| compound | symmetry | system | functional | remark | electron band mass [m_e] |
|---|---|---|---|---|---|
| MoTe₂ | P6̄m2 | - | r2SCAN+rVV10 | doubtful | 0.60 |
| CdCaI₄ | C2/m | - | HSE06+D3 | - | 0.34 |
| InAl₃La₄Se₈ | Cm | - | r²SCAN | - | 0.76 |
| MnRbFrF₆ | F4̄3m | - | PBEsol | doubtful | 8.27 |
| AgBGeO₄ | I4̄ | - | LAK | - | 0.41 |
| InZnMoF₆ | P312 | - | PBEsol | - | 0.91 |
| KICl₂ | P6₃/mmc | - | PBEsol | - | 0.84 |
| AgK₂Fr₃Sb₂ | R3̄m | - | TASK | - | 0.25 |
| NiPt₂Ti₂ZrGe₃ | Cm | - | PBEsol | - | 1.17 |
| TlCaSCl | R3m | two-dimensional structure, 2-layer stack | r2SCAN+rVV10 | - | 0.90 |
| GaInSe₃ | Cmc2₁ | two-dimensional structure, 1L | HSEsol | - | 0.25 |
| Sn₂BeMgP₄ | I4̄ | - | r²SCAN | - | 0.26 |